{"formula": "MoV2B4", "sg": "#71", "xc": "r²SCAN", "Drude plasma frequency [eV]": 5.11, "Fermi velocity vF (rms) [×10⁵ m/s]": 4.90, "ρ0λ product [×10⁻¹⁶ Ω m²]": 9.79, "smallest principal plasma frequency [eV]": 4.58, "maximum plasma frequency [eV]": 5.58, "resistivity–mean free path product along the best axis [×10⁻¹⁶ Ω m²]": 8.06}
{"formula": "In2ZnRh2", "sg": "#127", "xc": "r²SCAN", "bulk modulus K [GPa]": 141}
{"formula": "C10H8Br4CdN2", "sg": "#14", "xc": "HSE06", "computed band-gap energy [eV]": 4.27}
{"formula": "CoNi9Cu2", "sg": "P4/mmm", "xc": "r²SCAN", "shear modulus [GPa]": 92.5, "modulus of elasticity in tension [GPa]": 242, "Poisson ratio (ν)": 0.31, "crystal density [g/cm³]": 9.28, "B [GPa]": 210, "universal anisotropy": 1.2}
{"formula": "La3Ni8Ag", "sg": "R3m", "xc": "r²SCAN", "Drude plasma frequency [eV]": 1.83, "Fermi velocity vF (rms) [×10⁵ m/s]": 1.86, "ρ0λ product [×10⁻¹⁶ Ω m²]": 28.8, "smallest principal plasma frequency [eV]": 1.68, "maximum plasma frequency [eV]": 1.91, "resistivity–mean free path product along the best axis [×10⁻¹⁶ Ω m²]": 26.7}
{"formula": "Ca12Cu6Al", "sg": "Im-3", "xc": "r²SCAN", "elastic stiffness C11 [GPa]": 47.3, "elastic stiffness C12 [GPa]": 19.1, "elastic stiffness C44 [GPa]": 12.2}
{"formula": "Mn2La2C2N", "sg": "#12", "xc": "r²SCAN", "NN Mn–N separation [angstrom]": 1.89, "NN Mn–C separation [angstrom]": 2.03, "NN La–N separation [angstrom]": 2.55}
{"formula": "ZnSc2B6", "sg": "#55", "xc": "r²SCAN", "absorption cross section per unit volume of a small sphere in water from 400 to 700 nm [μm²/μm³]": 17, "absorption cross section per unit volume of a small sphere in water from 700 to 1350 nm [μm²/μm³]": 6.6}
{"formula": "Cr2AlScS6", "sg": "#146", "xc": "r²SCAN", "band-gap shift per unit pressure [meV/GPa]": 11.3, "computed dE_g/d ln V [eV]": -1.11, "computed dE_g^dir/d ln V [eV]": -0.68, "volume dependence of the magnetic moment, ∂ln m/∂ln V": 0.44, "B [GPa]": 98.2}
{"formula": "Bi2La6Sb3Se", "sg": "#12", "xc": "r²SCAN+rVV10", "occupied Se 4p band center relative to the Fermi level [eV]": -3.98}
{"formula": "LaAuBi", "sg": "C2/m", "xc": "r²SCAN+rVV10", "average interband dielectric loss factor ε″ over the 800–2500 nm band": 23}
{"formula": "Sr2Pd5Cu2Sb", "sg": "P4/mbm", "xc": "r²SCAN", "resistivity–mean free path product along the worst axis [×10⁻¹⁶ Ω m²]": 45.2}
{"formula": "Cd4Al6O12Te", "sg": "I-43m", "xc": "r²SCAN", "VB1–VB2 splitting [eV]": 0.00}
{"formula": "InHg2TlBr4", "sg": "#1", "xc": "r²SCAN+rVV10", "average Bader volume of Tl [Å3]": 31.7, "average Bader volume of Hg [Å3]": 36.1, "average Bader volume of In [Å3]": 18.1, "average Bader volume of Br [Å3]": 36.3}
{"formula": "Zr2HfMgN4", "sg": "#10", "xc": "r²SCAN", "elastic stiffness C11 [GPa]": 452, "elastic stiffness C12 [GPa]": 116, "elastic stiffness C13 [GPa]": 139, "elastic stiffness C22 [GPa]": 478, "elastic stiffness C23 [GPa]": 123, "elastic stiffness C33 [GPa]": 439}
{"formula": "InCo4Y7Ge12", "sg": "#83", "xc": "r²SCAN", "NN Co–Ge separation [angstrom]": 2.31, "NN Y–Ge separation [angstrom]": 2.94, "NN In–Ge separation [angstrom]": 2.98}
{"formula": "AuAlS2", "sg": "Ibam", "xc": "r²SCAN+rVV10", "cell volume per atom [Å^3/atom]": 21.3}
{"formula": "Tl3Ca2USe6", "sg": "C2/m", "xc": "r²SCAN+rVV10", "m*_DOS (electrons) [m0]": 7.1, "conduction-band effective DOS at 300 K [per cm³]": 4.7e+20, "splitting between the lowest CB and the next like-spin CB [eV]": 0.00, "hole eff. mass [m0]": 0.94, "hole DOS mass mdh [m0]": 1.2, "effective density of states in the valence band at 300 K [per cm³]": 3.3e+19}
{"formula": "AlIr5La2B2", "sg": "#127", "xc": "r²SCAN", "Al 3p orbital occupancy per atom": 2.3, "occupied Al 3p band center relative to the Fermi level [eV]": -3.69, "B 2p orbital occupancy per atom": 2.5, "occupied B 2p band center relative to the Fermi level [eV]": -4.92}
{"formula": "Al2FeZr6H10", "sg": "#190", "xc": "r²SCAN", "bulk modulus K [GPa]": 128}
{"formula": "PbEu", "sg": "#123", "xc": "r²SCAN", "EFG tensor eigenvalue Vzz for Eu [×10²¹ V/m²]": -6.45, "ηQ(Eu)": 0.00, "magnitude of the Eu quadrupole coupling constant [MHz]": 141, "highest ν_NQR(Eu) [MHz]": 42.2, "EFG tensor eigenvalue Vzz for Pb [×10²¹ V/m²]": -51.6, "ηQ(Pb)": 0.00}
{"formula": "Ga6IrBa2", "sg": "#164", "xc": "r²SCAN", "ε′(633 nm)": -8.0, "imaginary part of the relative permittivity at 633 nm": 18}
{"formula": "InAcLi2S4", "sg": "#121", "xc": "r²SCAN shifted to the HSE06 gap", "energy at which direct absorption first reaches 1 per micrometre [eV]": 3.92, "computed E_onset − Eg [eV]": 0.46, "energy at which direct absorption first reaches 10 per micrometre [eV]": 4.07, "direct absorption coefficient at 589 nm [per μm]": 0.00, "theoretical maximum power conversion efficiency of a 0.5 μm thick solar cell from direct absorption [%]": 0.1}
{"formula": "Ir2Rh7", "sg": "#162", "xc": "r²SCAN", "E_form [eV per atom]": -0.02}